## langbeinite-type K2Mg2Be3F12
r²SCAN results
band gap pressure coefficient: 106 meV/GPa
theoretical dE_g/d ln V: -4.92 eV
theoretical rate of change of the minimum vertical gap with the natural logarithm of volume: -5.07 eV
inverse volume compressibility: 46.6 GPa